Computed values

glassy Hf2Si2O5N2, reaction Hf-O + NH3 → Hf-NH2 + H-O of one molecule with one Hf-O bond, at one 1.89 Å bond picked as typical, with the attacked Hf bonded to 3 O and 2 N, and the leaving O to 1 Si and 1 Hf at an angle of 157° to the bond, before the molecule comes; r2SCAN+rVV10 (remark: a learned potential made the glass); Bader effective charge of the Hf being attacked: 2.54 e; Bader effective charge of the departing O atom: -1.45 e
amorphous HfSiO4, reaction Hf-O + HBr → Hf-Br + H-O of one molecule with one Hf-O bond, at one 2.02 Å bond picked as typical, with the attacked Hf bonded to 6 O, and the leaving O to 3 Hf at angles of 113° and 147° to the bond, in the product; r2SCAN+rVV10 (remark: a learned potential made the glass; other bonds change too; the molecule splits at another bond first; the attacked bond doesn't fully break); Bader effective charge of the Hf being attacked: 2.63 e; Bader effective charge of the departing O atom: -1.35 e; net atomic charge of the molecule's Br from Bader analysis: -0.59 e; Bader charge of the transferred hydrogen: 0.64 e
amorphous La2Hf2O7, reaction Hf-O + H2 → Hf-H + H-O of one molecule with one Hf-O bond, at one 1.98 Å bond picked for a low transition state, with the attacked Hf bonded to 6 O, and the leaving O to 1 Hf and 2 La at angles of 106° and 128° to the bond, at the transition state; r2SCAN+rVV10 (remark: a learned potential made the glass; other bonds change too; the attacked bond doesn't fully break); Bader effective charge of the Hf being attacked: 2.60 e; Bader effective charge of the departing O atom: -1.36 e; QTAIM charge of the molecule's attacking H atom: -0.58 e; Bader charge of the transferred hydrogen: 0.54 e